Calculated properties

cubic LaZn(100)/orthorhombic strontium stannate (010) junction / r2SCAN+rVV10 (remark: this method failed a lab check: work of separation) / work of separation: 3.43 J/m²
P63/mmc La(0001) on Fm-3m CaF2(111) / r2SCAN+rVV10 / shortest distance across: 2.59 Å / interface dipole: 1.44 eV
Fm-3m YP(100) on Fm-3m CaS(100), fit 2 / r2SCAN+rVV10 with HSE06 band edges (remark: this method failed a lab check: a barrier's change between two metals on one substrate) / electron barrier: 1.67 eV / hole barrier: 1.72 eV
3C-Ag(100)/B1 cadmium oxide (100) junction / r2SCAN+rVV10 / shortest distance across: 2.54 Å / interface dipole: 0.128 eV
bcc chromium(100)/cubic calcium oxide (100) junction / r2SCAN+rVV10 / shortest distance across: 2.10 Å / interface dipole: 1.96 eV
trigonal lanthanum oxyselenide (0001)/rhombohedral LaSb5O12(10-11) interface / r2SCAN+rVV10 with HSE06 band edges / valence offset (film less substrate): 1.39 eV / conduction offset (film less substrate): -0.0543 eV
CaSn0.5Ge0.5O3/PbTiO3 on CaTiO3(001) / a dielectric-dependent hybrid + SOC (remark: this method failed a lab check: barrier for electrons) / electron barrier from the first layer into the second: -0.754 eV
P63/mmc Dy(0001) on P42/mnm MgF2(100) / r2SCAN+rVV10 with HSE06 band edges (remark: this method failed a lab check: a barrier's change between two metals on one substrate; 4f levels left out) / electron barrier: 1.93 eV / hole barrier: 7.70 eV
rhombohedral MgPdF6(0001)/rhombohedral alumina(0001) interface, fit 2 / r2SCAN+rVV10 with HSE06 band edges / valence offset (film less substrate): -2.32 eV / conduction offset (film less substrate): -6.28 eV
tetragonal zinc germanium phosphide (110)/orthorhombic cadmium diphosphide (110) junction, fit 3 / r2SCAN+rVV10 / work of separation: 1.05 J/m² / shortest distance across: 2.21 Å / interface dipole: 1.02 eV
SnInPt3 [R-3m, No. 166] / r²SCAN / formation energy: -0.5 eV per atom
Bi2Se3 on GeH / r2SCAN+rVV10 with HSE06 band edges (remark: unreliable, as it has next to no gap; this method failed a lab check: barrier for holes) / hole barrier from the lower sheet into the upper: 1.21 eV
cubic calcium oxide (100)/trigonal lanthanum oxide (0001) interface / r2SCAN+rVV10 with HSE06 band edges / valence offset (film less substrate): 0.586 eV / conduction offset (film less substrate): 0.623 eV
cubic TbHg(100)/cubic calcium sulfide (100) contact / r2SCAN+rVV10 with HSE06 band edges (remark: this method failed a lab check: a barrier's change between two metals on one substrate; 4f levels left out) / electron barrier: 0.249 eV / hole barrier: 3.15 eV
orthorhombic platinum silicide (100)/hexagonal aluminum nitride (0001)B junction, fit 3 / r2SCAN+rVV10 / shortest distance across: 1.76 Å / interface dipole: 1.95 eV
tetragonal lanthanum oxybromide (001)/trigonal selenium(10-10) interface / r2SCAN+rVV10 with HSE06 band edges / valence offset (film less substrate): -2.16 eV / conduction offset (film less substrate): 1.29 eV
1L-WSSe/1L-molybdenum disulfide / r2SCAN+rVV10 with HSE06 band edges (remark: this method failed a lab check: barrier for holes) / hole barrier from the lower sheet into the upper: -0.980 eV
cubic potassium chloride (100)/trigonal tellurium(10-10) junction, fit 2 / r2SCAN+rVV10 / work of separation: 0.196 J/m² / shortest distance across: 3.48 Å / interface dipole: -0.342 eV
tetragonal zinc phosphide (100)/hexagonal silicon nitride (10-10) junction / r2SCAN+rVV10 / work of separation: 1.75 J/m² / shortest distance across: 1.95 Å / interface dipole: -1.04 eV
strontium stannate/potassium niobate heterostructure, pseudomorphic on SrSnO3(001) / a dielectric-dependent hybrid + SOC (remark: this method failed a lab check: barrier for electrons) / electron barrier from the first layer into the second: -0.751 eV
TaIrCa2O6 [P2_1/c, No. 14] / PBEsol / volume: 12 Å³ per atom
cubic zinc sulfide (110)/cubic yttrium oxide (110) junction / r2SCAN+rVV10 / work of separation: 1.45 J/m² / shortest distance across: 1.94 Å / interface dipole: 2.52 eV
fcc copper(111)/β-Li3Sb(111) contact / r2SCAN+rVV10 with HSE06 band edges (remark: this method failed a lab check: a barrier's change between two metals on one substrate) / electron barrier: 0.413 eV / hole barrier: 0.615 eV
cubic indium arsenide (100)/cubic zinc gallate (100) junction, fit 2 / r2SCAN+rVV10 / work of separation: 2.10 J/m² / shortest distance across: 2.21 Å / interface dipole: -0.556 eV
NaCl-type sodium iodide (100)/orthorhombic copper zinc silicon sulfide (110) interface / r2SCAN+rVV10 with HSE06 band edges / valence offset (film less substrate): -0.809 eV / conduction offset (film less substrate): 0.959 eV
zinc sulfide (001) contacted by pentatitanium trisilicide / r²SCAN / interface energy: 0.275 J/m²
BaxPb1−xTiO3 (x = 0.5)/KTaxSb1−xO3 (x = 0.5) heterostructure, pseudomorphic on Ba0.5Pb0.5TiO3(001) / a dielectric-dependent hybrid + SOC / hole barrier from the first layer into the second: 1.40 eV / computed first layer's gap: 2.55 eV / computed second layer's gap: 5.14 eV
P63/mcm Hf5Ge3(0001) on F-43m ZnSe(111)B, fit 3 / r2SCAN+rVV10 / shortest distance across: 2.60 Å / interface dipole: -2.01 eV
InAs1−xPx (x = 0.6875)/Ge1−xSnx (x = 0.125) heterostructure, pseudomorphic on In0.8125Ga0.1875P(110) / HSE06 + SOC / hole barrier from the first layer into the second: -0.766 eV / computed first layer's gap: 1.06 eV / computed second layer's gap: 0.123 eV
LuLi2NaF6 [R3, No. 146] / r²SCAN / volume: 12 Å³ per atom
hexagonal zinc oxide (10-10)/4H silicon carbide (11-20) junction / r2SCAN+rVV10 / work of separation: 2.80 J/m² / shortest distance across: 1.70 Å / interface dipole: -1.37 eV
tetragonal magnesium fluoride (100)/chalcopyrite silver indium telluride (110) interface / r2SCAN+rVV10 with HSE06 band edges / valence offset (film less substrate): -5.81 eV / conduction offset (film less substrate): 3.03 eV